Calculated properties

| Compound | Symmetry | System | Theory | Remark | Result |
|---|---|---|---|---|---|
| alpha-arsenic telluride | - | As-site W, at the 4i position with 6 Te nearest neighbours at 2.87 Å on average | r²SCAN+rVV10 | the spin is unsure | unpaired electrons (charge +3) 0.0; unpaired electrons (charge +2) 1; unpaired electrons (charge +1) 2 |
| C diffusion along the Σ9 (114)[1-10] symmetric tilt grain boundary in bcc W | - | - | PBEsol | the same calculation in r2SCAN missed its lab check | energy of the substitutional C above the most stable state of C there 2.47 eV; energy of the interstitial C above the most stable state of C there 0.00 eV |
| intermediate in the aqueous cleavage of the Ge-O bond of GeH2(GeH3)-OH (a cluster model of germanium) by HF2⁻ | - | 3 further explicit waters, etchant at 1 mol/L, associative path; at this point: adduct | ωB97M-V/SMD//B3LYP-D4 | - | Ge-O Wiberg bond order (bond to the leaving group) 0.21; intrinsic atomic orbital charge on the central Ge 0.73 e; intrinsic atomic orbital charge on the leaving O -0.77 e; Ge-F Wiberg bond order (new bond) 0.47 |
| monoclinic HfZrO4 (HZO) | Pc | H–H defect pair (H_i–H_i), polar o-phase, Hf/Zr on alternating (001) planes, q = 0, defect point group C1 | r²SCAN | - | bond length H-H (at the defect) 0.743 Å; net spin moment 0 μB |
| antiparallel-stacked heterobilayer of PtS2 atop H-phase MoTe2 with the stacking sequence AbA BaC | - | stacking listed bottom to top, anions in uppercase, layers strained to a common in-plane lattice constant | rev-vdW-DF2 | not checked against measurements | valence band maximum relative to the vacuum above -5.458 eV; conduction band minimum relative to the vacuum above -4.831 eV |
| vacancy-compensated Si-doped zinc-blende GaN (Si on 12.5% and vacancies on 4.17% of cation sites) | - | no applied stress, one SQS realization with cell contents Ga40Si6N48 | PBEsol | not checked against measurements | energy relative to the wurtzite phase 12.4 meV per formula unit |
| the gas-phase ion-pair formation e⁻ + HfF3(NH3) → HfF2(NH3)⁺ + F⁻ + e⁻ | - | - | ωB97M-V//ωB97X-D3(BJ) | not checked against measurements | thermochemical threshold energy at 0 K 9.31 eV |
| underdense amorphous InGaZnO4 of density 5.53 g/cm³ | - | Zn atom (bonded to 5 O; to 4 O without the defect; 3.23 Å from the defect) at an O vacancy (charge 0; the missing O was bonded to 1 In, 1 Ga and 1 Zn; nearest metals Zn at 2.2 Å, In at 2.2 Å, Ga at 2.6 Å, Zn at 3.2 Å and Zn at 3.3 Å) | LAK on r²SCAN geometries | such values missed their lab check; a learned potential made the glass; it may ionize in a larger cell; the sign means little, as η is near 1 | quadrupole coupling C_Q of ⁶⁷Zn 22.3 MHz |
| tetragonal TaTiN2 | I41/amd | neutral vacancy on the N sublattice, ordered phase of the alloy | RPBE on r²SCAN geometries | not checked against measurements | formation energy (against N2) 1.51 eV |
| alpha-PdBi2 | C2/m | r2SCAN structure, axes b < c < a | HSE06 + Boltzmann transport with a constant mean free path | not checked against measurements | transverse orbital magnetoresistance Δρ/ρ (averaged over three axes, with field times mean free path at 100 T nm) 3.5 %; transverse orbital magnetoresistance Δρ/ρ (averaged over three axes, with field times mean free path at 1000 T nm) 70 %; longitudinal orbital magnetoresistance Δρ/ρ (averaged over three axes, with field times mean free path at 100 T nm) 1.8 %; longitudinal orbital magnetoresistance Δρ/ρ (averaged over three axes, with field times mean free path at 1000 T nm) 33 % |
| cubic GaSb (gallium antimonide) | F-43m | Sb on Ga's site at the antiphase boundary on (110), net charge 0 e | HSE06 on r²SCAN geometries (VASP) | not checked against measurements; the reference site may not be converged | segregation energy (on the site nearest the fault plane, negative if bound) -0.204 eV |
| amorphous Si3N4 with 4.3 NH2 and 4.3 NH per nm² | - | reaction N-H* + HfCp2Cl2 → N-Hf(C5H5)2Cl* + HCl (HfCp2Cl2 = dichlorobis(cyclopentadienyl)hafnium) at a full inhibitor layer of acetylacetone (enol) (bound by Hacac + NH2* → C5H7O2* + NH3; 3.4 per nm²), less one molecule per cell,, 1.16 nm² cell, gas at 10 Pa | transition-state theory on rev-vdW-DF2//r²SCAN+rVV10 | not checked against measurements; from a constrained structure, not a true saddle; its edge-sharing tetrahedra may be unusually reactive; one patch of a glass that a learned potential made; the products lie above the transition state; the slab has a lower form; with estimated vibrations | log10 of the net rate per site in s⁻¹, ignoring competing reactions (150 °C) -25.4; log10 of the net rate per site in s⁻¹, ignoring competing reactions (250 °C) -21.0; log10 of the net rate per site in s⁻¹, ignoring competing reactions (350 °C) -18.0 |
| one V atom on free-standing pristine monolayer 1H-TaS2 | - | - | rev-vdW-DF2 | not checked against measurements | barrier to pass through the sheet from where it lands 2.91 eV |
| SiCl3CH3 adsorbed on Ru/Si-terminated CsCl-type RuSi(110) | - | - | RPBE//rev-vdW-DF2 | the same calculation in rev-vdW-DF2 missed its lab check | adsorption energy (negative if bound) 0.51 eV; formation energy (against CH4(g), SiH4(g), HCl(g) and H2(g)) -1.45 eV |
| NiBr⁻ + Cl dissociation channel of isolated NiClBr⁻ | - | - | ωB97M-V//ωB97X-D3(BJ) | not checked against measurements; a ground state's spin is unsure | dissociation energy at 0 K 5.35 eV |
| splitting of CH2OH* into CH2* + OH* on the mixed nickel/silicon-terminated NiSi(111) surface | - | - | harmonic transition-state theory on r²SCAN+rVV10//rev-vdW-DF2 | the same calculation in rev-vdW-DF2 missed its lab check on barriers | log10 of the forward rate constant in s⁻¹ (200 °C) 7.0; log10 of the forward rate constant in s⁻¹ (300 °C) 8.1; log10 of the forward rate constant in s⁻¹ (400 °C) 8.8; log10 of the backward rate constant in s⁻¹ (300 °C, per site at unit coverages) -9.1 |